First-principles data

At the r2SCAN+rVV10 level, a free-standing HfO2 slab (parent phase: polar orthorhombic Pca21, orientation: (001), cation layers: 6) (polar c axis, 1 HF adsorbed on each surface per 26 Å² cell, surfaces labeled by the as-cut polarization) (remark: not checked against measurements; the film left that phase as it relaxed, and what it became depends on the search) shows a CN_eff (cation layer 1 from the polarization's positive face) of 6.0, a CN_eff (cation layer 2 from the polarization's positive face) of 6.8, a CN_eff (cation layer 3 from the polarization's positive face) of 6.7, a CN_eff (cation layer 4 from the polarization's positive face) of 6.7, a CN_eff (cation layer 5 from the polarization's positive face) of 6.7 and a CN_eff (cation layer 6 from the polarization's positive face) of 6.0.

At the r2SCAN+rVV10 level, a free-standing Hf0.5Zr0.5O2 slab (parent phase: polar orthorhombic Pca21, orientation: (110), cation layers: 10) (bare faces, alternately stacked Hf and Zr planes, polar direction parallel to c) (remark: not checked against measurements) shows an ECoN in cation layer 1 from the surface (mean of both sides) of 5.3, an ECoN in cation layer 2 from the surface (mean of both sides) of 6.6, an ECoN in cation layer 3 from the surface (mean of both sides) of 6.9, an ECoN in cation layer 4 from the surface (mean of both sides) of 6.8 and an ECoN in cation layer 5 from the surface (mean of both sides) of 6.8.

According to r2SCAN+rVV10, a freestanding (101)-oriented tetragonal ZrO2 (P42/nmc) thin film with a thickness of 3 cation layers (indexing cell: 3.6 × 3.6 × 5.2 Å, in-plane lattice: relaxed, reference area: as cut, surfaces: bare) (remark: not checked against measurements; the film left that phase as it relaxed, and what it became depends on the search) has an ECoN in cation layer 1 from the surface (mean of both sides) of 6.9 and an ECoN in cation layer 2 from the surface (mean of both sides) of 7.8.

According to r2SCAN+rVV10, a free-standing (-201) film of 6 cation layers cut from β (C2/m) Ga2O3 (indexed on a 12.2 × 3.0 × 5.8 Å cell, 2×1 cell, with 1 × (3 O replaced by 2 N) on each face per 45 Å² cell) (remark: not checked against measurements) has an ECoN in cation layer 1 from the surface (mean of both sides) of 4.3, an ECoN in cation layer 2 from the surface (mean of both sides) of 4.2 and an ECoN in cation layer 3 from the surface (mean of both sides) of 4.9.